Calculated properties

Calculations on BaPdSe2 (space group Cmcm) with AM05 yield a mean atomic volume of 28.1 A^3/atom.
With WC, we obtain for a La substitutional on Y (LaY) (13-fold site) in MgY2 (space group P4/mmm) (substituted fraction x = 1/16) a DOS within ~0.4 eV of EF of 1.272 states/eV per atom.
With r2SCAN, we obtain for the neutral H interstitial (H_i) in Ta13W3 (space group Amm2) (32 atoms per supercell) a DOS within ~0.4 eV of EF of 1.029 states/eV per atom.
With r²SCAN+rVV10, we obtain for the (11-20) surface of Fe2CoNi (space group R3m) (6.2 Å thick film) a magnetic moment per atom of 2.13 μB per atom.
Calculations on the (110) surface of IrGaGe2 (space group Cmcm) (10.7 Å thick film) with HSE06 yield a DOS within ~0.2 eV of EF of 0.185 states/eV per atom.
Calculations on YSc2Cu (space group Cmcm) with r2SCAN yield a cell parameter a of 4.654 Å, a length of lattice vector b of 11.06 Å, a lattice parameter c of 7.210 Å, a crystal density of 4.339 g/cc, an average nearest-neighbour interatomic distance of 2.650 Å and a shortest interatomic distance d_min of 2.576 Å.
With PBEsol, we obtain for Zn substituting for Fe (next to 4 Fe and 4 Si) in Fe3Si (space group Fm-3m) (1 in 24) a cell parameter a of 5.543 Å, a mean distance between the dopant and its 8 nearest neighbours of 2.454 Å and a lattice volume change on a per-atom basis of 0.770 %.
Calculations on Mo3S2Se3Te (space group Cm) with HSE06+D3(BJ) yield a calculated band gap of 1.27 eV.
With r2SCAN, we obtain for the (010) surface of Ni3Cu7 (space group C2/m) (5.3 Å thick film) a DOS within ~0.2 eV of EF of 1.004 states/eV per atom.
With PBEsol, we obtain for a Sn substitutional on Al (SnAl) (next to 3 N) in ordered Ga1.5Al1.5N2As (space group P3m1) (substituted fraction x = 1/9) a DOS within ~0.4 eV of EF of 0.104 states/eV per atom.
With HSE06, we obtain for the (010) surface of CaZnTeO5 (space group C2/c) (9.2 Å film) a surface energy σ of 1.72 J/m^2.
Calculations on an In substitutional on Al (InAl) (site 1 of 3) in Al3B3P4As2 (space group Cm) (substituted fraction x = 1/6) with PBEsol yield a substitutional energy of 1.24 eV.
With HSE06, we obtain for VWIr2 (space group Imma) a formation energy of -0.43 eV/atom.
With PBEsol, we obtain for a Sr substitutional on La (SrLa) in LaScGa2 (space group P4/mmm) (substituted fraction x = 1/8) a DOS within ~0.4 eV of EF of 0.632 states/eV per atom.
With HLE16, we obtain for W3S4Te2 (space group Cm) (remark: doubtful) an electron effective mass m* of 0.80 m_0.
Calculations on Mn2Fe5Al (space group I4/mmm) with PBEsol (remark: without LO-TO splitting) yield a highest optical phonon frequency at Γ of 377 cm^-1.
With r2SCAN, we obtain for O substituting for S (3-fold site) in Ir3S8 (space group R-3) (1 in 24) a cell parameter a of 7.971 Å, a lattice parameter c of 9.902 Å, a mean distance between the dopant and its 3 nearest neighbours of 2.213 Å and a lattice volume change on a per-atom basis of -1.291 %.
Calculations on a Hg substitutional on Al (HgAl) in B2 FeAl (with 25% mercury) with MS0 yield a M_tot per cell of 9.687 Bohr magnetons and a largest single-site spin moment (m_max) of 2.538 Bohr magnetons.
With TM, we obtain for TaH2 (space group Fm-3m) a DOS within ~0.2 eV of EF of 0.383 states/eV per atom and a mean Fermi velocity ⟨vF⟩ of 5.209 10⁵ m/s.
Calculations on the neutral Ar interstitial (Ar_i) in Sr2ZnAsBi (space group P2_1/m) (30 atoms per supercell) with HSE06 yield a calculated largest energy gap near the Fermi level of 0.797 eV and a calculated E_gap (HOMO-LUMO) of 0.797 eV.
Calculations on an Ir substitutional on Co (IrCo) in CaCoGa4 (space group P2_1/m) (substituted fraction x = 1/4) with PBEsol yield a substitutional energy of -0.52 eV.
Calculations on the (101) surface of ordered IrIn0.2Ga0.8 (space group P4/mmm) (11.8 Å thick film) with PBEsol yield a surface energy σ of 2.23 J/m^2.
Calculations on CsNa2TaS4 (space group I-42m) with TM (remark: doubtful) yield a hole effective mass (harmonic mean over directions) of 2.062 m_0.
Calculations on Mg4PtSi2 (space group R-3m) with optB88-vdW (remark: doubtful: it includes the strain energy of another functional's geometry) yield a formation energy of -0.35 eV/atom.